DFT results

compound & space group & system & method & remark & result \\
\hline
Au₂In₂SSe₄Zn & Cm & - & r2SCAN & doubtful: this method may have relaxed the cell to another structure than the given one & energy of formation -0.5 eV per atom \\
CaCu2In & P4/mmm & - & r2SCAN & - & volume 19 Å³ per atom \\
Se₂Sn & Fd3̄m & - & rVV10 & doubtful & extinction coefficient at 589 nm 0.892 \\
CuAlSTe & I212121 & - & PBEsol & without LO-TO splitting & top optical phonon 385 cm⁻¹ \\
Ta2Se3 & P21/m & -2% biaxial strain in the (010) plane & r2SCAN & - & lowest optical phonon at the zone centre (negative if imaginary) 71.11 cm⁻¹ \\
Al₂B₆Zr & R3̄m & - & HSE06 & - & density of states within about 0.4 eV of the Fermi level 0.169 states/eV per atom \\
MoS₃ & Imma & +1% biaxial strain parallel to (001) & r2SCAN & - & volume 19 Å³ per atom \\
Ir₃RuSc₆Tl₂ & I4mm & - & PBEsol & - & volume 18 Å³ per atom \\
Ga₂O₅Zn₂ & R3m & +1.5% biaxial strain parallel to (101̄0) & MACE-MPA-0 (machine-learned potential) & - & lowest optical phonon at the zone centre (negative if imaginary) 58.70 cm⁻¹ \\
Y2CuAg & Amm2 & - & r2SCAN & - & lowest optical phonon at the zone centre (negative if imaginary) 97.52 cm⁻¹ \\
HfSSe & P3m1 & on the lattice of MoSSe & TASK & - & density of states within about 0.4 eV of the Fermi level 0.248 states/eV per atom \\
BrI₂InSn & Cm & - & PET-MAD-S 1.6 (machine-learned potential) & - & energy of formation -0.7 eV per atom \\